WCl5 adsorbed on bare monoclinic HfO2(-111), coverage 0.76 per nm², intact | r2SCAN+rVV10 | surface distortion energy: 1.96 eV | adsorbate distortion energy: 1.64 eV | adsorbate-surface interaction energy E$_{int}$ at the adsorbed geometry: -7.33 eV | non-local van der Waals contribution to the adsorption energy: -0.69 eV | ΔZPE_ads: 0.03 eV | highest harmonic ν̃ of the adsorbate: 388 cm^-1
gas-phase reaction BiH2(NiPr2) → BiH + HNiPr2 | transition-state theory on PBE0-D3(BJ) (remark: not checked against measurements; the products need a change of spin) | decadic logarithm of k∞ in s⁻¹ at a temperature of 200 °C: -0.7 | decadic logarithm of k∞ in s⁻¹ at a temperature of 300 °C: 1.8 | decadic logarithm of k∞ in s⁻¹ at a temperature of 400 °C: 3.5